Calculated properties

thermal ALD of ScSi on Sc/Si-terminated ScSi(010) (axes c < a < b) from ScCp3, then Si3H8, doses: 10 Pa for 2 s then 100 Pa for 10 s, with 5 s purges by a mean-field microkinetic model on optB88-vdW//rev-vdW-DF2 (worse than guessing on published processes) (remark: this model missed its lab check; the model has no silicide that is richer in Si; the precursor already loosens a ligand as it lands; the model has no sink for the precursor's carbon, so any that stays limits growth; no growth of ScSi, with solid C favoured; that may be false, as this functional puts deposition too far uphill) => net areal density of Sc atoms added per cycle at 400 °C 0.00 atoms/nm²
Ti2AlN (P6_3/mmc), vacancy-mediated migration of Pt, on Al's site, paired with a vacancy of Al by PBEsol on r2SCAN geometries (remark: not checked against measurements) => solute–vacancy binding energy (positive = attractive) 0.02 eV